DFT results

With PBEsol+D3(BJ), we obtain for β-magnesium chloride (space group P3̄m1) ((0001) in-plane biaxial strain of +0.5%) a hole effective mass (harmonic mean over directions) of 0.945 m_0, an energy relative to the unstrained structure of 0.282 meV per atom and an avg. in-plane stress (+ = tension) of 0.426 GPa. Calculations on CdI2-type hafnium diselenide ((0001) in-plane biaxial strain of +0.5%) with r2SCAN+rVV10 yield a hole effective mass (harmonic mean over directions) of 0.563 m_0, an energy relative to the unstrained structure of 0.529 meV per atom and an avg. in-plane stress (+ = tension) of 0.732 GPa. With r2SCAN, we obtain for YLuTa₂O₈ (space group P2) ((010) in-plane biaxial strain of +2.4%) (remark: doubtful: two programs disagree under PBEsol) a hole effective mass (harmonic mean over directions) of 1.646 m_0 and an energy relative to the unstrained structure of 14.33 meV per atom. Calculations on Ca2BiTaO6 (space group I4/m) (at 8 GPa) with LDA yield a hole effective mass (harmonic mean over directions) of 0.451 m_0. Calculations on a nanosheet of W₂MoS₃Se₃ (isotropic in-plane strain of +2%) with PBE yield a hole effective mass (harmonic mean over directions) of 2.085 m_0, an energy relative to the unstrained structure of 10.71 meV per atom and an average in-plane stress (tensile positive) of 2.839 N/m. With PW91, we obtain for Li₂TaPO₆ (space group R3) a hole effective mass (harmonic mean over directions) of 2.642 m_0. Calculations on Mn₂BiBr (space group P3m1) with PBE yield a hole effective mass (harmonic mean over directions) of 0.430 m_0 and a highest spin magnetic moment among all atomic sites of 3.942 μB. With PBE, we obtain for ordered KTa₀.₅Nb₀.₅O₃ (space group P4mm) (remark: doubtful) a hole effective mass (harmonic mean over directions) of 1.545 m_0. With r2SCAN, we obtain for ordered Cd₀.₂Zn₀.₈S (space group I4̄m2) (in the CdZn₄Se₅ lattice) a hole effective mass (harmonic mean over directions) of 0.383 m_0. Calculations on BaB2ZrO6 (space group R-3) (-1% biaxial strain in the (0001) plane) with optB88-vdW yield a hole effective mass (harmonic mean over directions) of 4.149 m_0. Calculations on ordered Ge₀.₅Si₀.₅O₂ (space group Cmmm) (P = 3 GPa) with PBE yield a hole effective mass (harmonic mean over directions) of 1.269 m_0. In the lab, unstrained SiC (4H, P63mc) shows a hole mass of 1 m_e (300 K). Calculations on 4H-silicon carbide ((112̄0) in-plane biaxial strain of +1%) with r2SCAN yield a hole effective mass (harmonic mean over directions) of 0.634 m_0. With PBEsol, we obtain for ordered ZnSn₀.₅Ge₀.₅O₃ (space group R3) ((101̄0) in-plane biaxial strain of +0.75%) a hole effective mass (harmonic mean over directions) of 2.569 m_0, an energy relative to the unstrained structure of 1.074 meV per atom and an avg. in-plane stress (+ = tension) of 2.446 GPa. Calculations on SnSi5C6 (space group P3m1) (+0.8% uniaxial strain along [0001]) with GFN1-xTB (tight binding) yield a hole effective mass (harmonic mean over directions) of 1.187 m_0, an energy relative to the unstrained structure of 0.920 meV per atom and a stress along the uniaxial loading direction (positive for tension) of 3.163 GPa. With PBE+D3(BJ), we obtain for ordered SnS₁.₅Se₀.₅ (space group P3m1) a hole effective mass (harmonic mean over directions) of 0.579 m_0. With PBEsol, we obtain for ordered YTa₀.₅Nb₀.₅O₄ (space group C2) (uniaxial strain ε = +1.5% along [001]) a hole effective mass (harmonic mean over directions) of 1.710 m_0, an energy relative to the unstrained structure of 2.079 meV per atom and a stress along the uniaxial loading direction (positive for tension) of 3.689 GPa. Calculations on a nanosheet of SnSSe with PBEsol yield a hole effective mass (harmonic mean over directions) of 0.343 m_0. With GLLB-SC, we obtain for zirconium silicate (space group F4̄3m) (remark: doubtful) a hole effective mass (harmonic mean over directions) of 2.748 m_0. With PBE+D3(BJ), we obtain for Bi₂Te₂Se (space group R3m) (uniaxial strain ε = +1.6% along [11̄00]) a hole effective mass (harmonic mean over directions) of 0.093 m_0, an energy relative to the unstrained structure of 1.235 meV per atom and a stress along the uniaxial loading direction (positive for tension) of 0.799 GPa. With GFN1-xTB (tight binding), we obtain for tungsten sulfoselenide (space group P6̄m2) (-2.25% strain along the [112̄0] axis, no transverse cell relaxation) a hole effective mass (harmonic mean over directions) of 0.746 m_0, an energy relative to the unstrained structure of 5.878 meV per atom and a stress along the uniaxial loading direction (positive for tension) of -4.849 GPa. With LDA, we obtain for a sheet of InTe (+2% biaxial strain in its plane) a hole effective mass (harmonic mean over directions) of 2.523 m_0, an energy relative to the unstrained structure of 5.930 meV per atom and an average in-plane stress (tensile positive) of 1.159 N/m. With mBJ, we obtain for ordered Cd₀.₈Zn₀.₂S₀.₆Se₀.₄ (space group R3m) a hole effective mass (harmonic mean over directions) of 0.584 m_0. Calculations on Si2N2O (space group Cmc21) (at 20 GPa) with PBEsol yield a hole effective mass (harmonic mean over directions) of 1.264 m_0. Calculations on Mn₂PI (space group Cm) with r2SCAN (remark: doubtful) yield a hole effective mass (harmonic mean over directions) of 0.513 m_0. With revPBE, we obtain for PbMgFeH₆ (space group F4̄3m) (P = 4 GPa) a hole effective mass (harmonic mean over directions) of 2.699 m_0. Calculations on MgCdZn2O4 (space group Pmm2) (-3% biaxial strain in the (100) plane, other dimensions held) with LDA (remark: doubtful) yield a hole effective mass (harmonic mean over directions) of 0.598 m_0. Calculations on Cu₂ScAlO₄ (space group C2/m) with PBE (remark: doubtful) yield a hole effective mass (harmonic mean over directions) of 5.741 m_0. Calculations on ordered Ba₀.₅Sr₀.₅ZrO₃ (space group Amm2) with PBEsol (remark: doubtful) yield a hole effective mass (harmonic mean over directions) of 1.250 m_0. With GFN1-xTB (tight binding), we obtain for ordered Ge₀.₁₈₇₅Si₀.₈₁₂₅ (space group Cm) ((001) in-plane biaxial strain of +0.8%) a hole effective mass (harmonic mean over directions) of 0.278 m_0, an energy relative to the unstrained structure of 1.271 meV per atom and an avg. in-plane stress (+ = tension) of 1.130 GPa. Calculations on pyrochlore Lu₂Mn₂O₇ with PBEsol (remark: doubtful) yield a hole effective mass (harmonic mean over directions) of 1.793 m_0. Calculations on Y₂CdSe₄ (space group P3m1) (P = 1.5 GPa) with revTPSS yield a hole effective mass (harmonic mean over directions) of 1.711 m_0. Calculations on Mo2SSe3 (space group Imm2) (+1% biaxial strain in the (010) plane) with GFN1-xTB (tight binding) (remark: doubtful: it relaxed to a cell whose proportions differ from the given one's by over 8%) yield a hole effective mass (harmonic mean over directions) of 1.287 m_0, an energy relative to the unstrained structure of 1.914 meV per atom and an avg. in-plane stress (+ = tension) of 1.553 GPa.